Crystal; Space group; System; Theory; Remark; Result
rock-salt InAs; Fm-3m; Co_In, 1 in 27; optPBE-vdW; doubtful; density of states within about 0.4 eV of the Fermi energy 0.502 states/eV per atom
titanium telluride (Ti5Te4); I4/m; Br_Te, 1 in 12; HSE; -; density of states within about 0.4 eV of the Fermi energy 0.574 states/eV per atom
hafnium vanadium gallium nitride (HfV3Ga2N2); P3m1; P_N (next to 3 Hf and 3 V), 1 in 8; r²SCAN; -; density of states within about 0.4 eV of the Fermi energy 0.621 states/eV per atom
palladium zinc fluoride (PdZn2F6); P-31m; Pd_i×, 27-atom cell; r2SCAN+SOC; doubtful: a missing or small moment may come from starting with too little spin, or none; density of states within about 0.4 eV of the Fermi energy 0.215 states/eV per atom
Ta2Mo intermetallic; C2/m; W_Mo, 1 in 12; HSE; -; density of states within about 0.4 eV of the Fermi energy 0.674 states/eV per atom
calcium tin phosphide (CaSn2P2); R-3m; -; HSE; -; density of states within about 0.4 eV of the Fermi energy 0.093 states/eV per atom
SrRu2SiP; I4mm; Cu_Ru, 1 in 10; HSE; -; density of states within about 0.4 eV of the Fermi energy 0.249 states/eV per atom
TiNi6Zn intermetallic; P4/mmm; Fe_Ni (site 2 of 2), 1 in 24; r²SCAN; -; "density of states within about 0.4 eV of the Fermi energy 0.595 states/eV per atom; spin polarisation near the Fermi level -51.07 %; total spin magnetic moment of the cell 7.591 μ_B; largest on-site spin moment 3.037 μ_B"
Fe3O4; Amm2; Bi substituting for Fe (site 1 of 2), 1 in 18; GGA-PBEsol; doubtful: it relaxed to a cell whose proportions differ from the given one's by over 8%; "density of states within about 0.4 eV of the Fermi energy 0.578 states/eV per atom; spin polarisation near the Fermi level -6.98 %; total spin magnetic moment of the cell 5.168 μ_B; largest on-site spin moment 3.520 μ_B"
Ca3GaO; Pm-3m; Ge substituting for Ga, 1 in 8; GGA-PBEsol; doubtful; density of states within about 0.4 eV of the Fermi energy 0.530 states/eV per atom
In2Al2N3Sb; Pm; Va_In× (site 2 of 4), 32-atom cell; r²SCAN; doubtful; density of states within about 0.4 eV of the Fermi energy 0.125 states/eV per atom
NbW3S5Te3; P3m1; N_S (site 3 of 5), 1 in 15; rVV10; doubtful; density of states within about 0.4 eV of the Fermi energy 0.423 states/eV per atom
Ca5SbP2; I4/mcm; -; GGA-PBEsol; -; density of states within about 0.4 eV of the Fermi energy 0.290 states/eV per atom
MgScAu2; P63/mmc; neutral Mg-on-Sc antisite, 32-atom cell; GGA-PBEsol; -; density of states within about 0.4 eV of the Fermi energy 0.544 states/eV per atom
NiAs-type AlP; P63/mmc; neutral P interstitial, 48-atom cell; HSEsol; -; density of states within about 0.4 eV of the Fermi energy 0.103 states/eV per atom
Sc5PtNi4; P4/mmm; neutral Sc vacancy (site 3 of 3), 40-atom cell; r²SCAN; -; density of states within about 0.4 eV of the Fermi energy 0.633 states/eV per atom